Crystal	Symmetry	System	Theory	Remark	E$_{f}$ [eV/atom]	measured
Ge$_{2}$BiSbTe$_{5}$	P1	P1-ordered, unlike-pair fraction 33%	PET-MAD-S 1.6 (machine-learned potential)	-	-0.1	-
Pb4MgSe3Te2	R3m	-	PW91	doubtful: it includes the strain energy of another functional's geometry	-0.6	-
MgCuZn$_{2}$O$_{4}$	Cm	-	PBE	-	-1.5	-
ordered SnZr$_{0.5}$Ti$_{0.5}$O$_{3}$	Fm$\bar{3}$m	-	MACE-MPA-0 (machine-learned potential)	-	-2.4	-
Ta$_{3}$V$_{8}$W	R3m	-	PBEsol	doubtful: it includes the strain energy of another functional's geometry	-0.1	-
CoCuSnBi	P3m1	-	PET-OMat-S (machine-learned potential)	-	0.1	-
BaSr$_{2}$Mn$_{2}$O$_{6}$	I4/mmm	-	PBE+U	-	-2.6	-
HfMoN2	P-3m1	-	r2SCAN+rVV10	doubtful: it includes the strain energy of another functional's geometry	-1.1	-
Sn$_{2}$Ge$_{5}$Si$_{5}$	P3m1	-	r²SCAN	doubtful: it includes the strain energy of another functional's geometry	0.1	-
HfTaC$_{2}$	R$\bar{3}$m	-	PBE	-	-0.9	-
ordered PtIn$_{1.25}$Ga$_{0.75}$	P$\bar{4}$3m	-	AM05	doubtful: it includes the strain energy of another functional's geometry	-0.5	-
TaWSe$_{4}$	P2/m	-	r2SCAN+rVV10	doubtful: it includes the strain energy of another functional's geometry	-0.6	-
GaBSb$_{2}$	R3m	-	PET-OMAD-S (machine-learned potential)	-	0.3	-
CuAsS$_{2}$	P$\bar{4}$m2	-	LDA	doubtful: it includes the strain energy of another functional's geometry	-0.1	-
Ca3Ag3As2P	P3	-	PBEsol	-	-0.8	-
Li$_{2}$PbIn	Fm$\bar{3}$m	-	PBEsol	-	-0.3	-
CuCo$_{4}$AlSe$_{8}$	F$\bar{4}$3m	-	PET-OMat-S (machine-learned potential)	-	-0.4	-
B1 TaC	-	-	MS2	-	-0.6	formation enthalpy -34.2 kcal/mol (NaCl type, 298 K)
Ta$_{6}$Cr$_{7}$	R$\bar{3}$m	-	LDA	doubtful: it includes the strain energy of another functional's geometry	0.0	-
Ta$_{2}$Si$_{3}$C$_{3}$Sn$_{2}$	R3m	-	LDA	-	0.4	-
GaInNAs	P3m1	-	PET-MAD-S 1.6 (machine-learned potential)	-	-0.2	-
ordered Si$_{0.5}$Sn$_{0.5}$	P6$_{3}$mc	-	SCAN	doubtful: it includes the strain energy of another functional's geometry	0.2	-
AuZn$_{3}$	P$\bar{6}$m2	-	LAK	doubtful: it includes the strain energy of another functional's geometry	0.0	AuZn3 (Pm-3n): formation enthalpy -93.8 kJ/mol (298 K)
Sr$_{2}$ZrLaO$_{6}$	Fm$\bar{3}$m	-	revPBE	doubtful: it includes the strain energy of another functional's geometry	-2.8	-
Ga$_{4}$N$_{3}$P	P3m1	-	r²SCAN	-	-0.4	-
Pt$_{3}$NiGe$_{2}$Si$_{2}$	Pm	-	SevenNet-0 (machine-learned potential)	-	-0.6	-
NiIn$_{3}$	Immm	-	LDA	doubtful: it includes the strain energy of another functional's geometry	0.0	-
LuAlSe3	C2/m	-	PBE	-	-1.2	-
ScBi2AlO6	R3	-	LDA	doubtful: it includes the strain energy of another functional's geometry	-2.3	-
PtPd$_{2}$GaAl$_{2}$	Cmmm	-	PBE	-	-0.8	-
Ta$_{2}$SnTiO$_{8}$	I$\bar{4}$2m	-	MACE-MPA-0+D3(BJ) (machine-learned potential)	-	-2.7	-
ordered MoSe$_{0.5}$Te$_{1.5}$	P2$_{1}$/m	-	r²SCAN	doubtful: it includes the strain energy of another functional's geometry	-0.4	-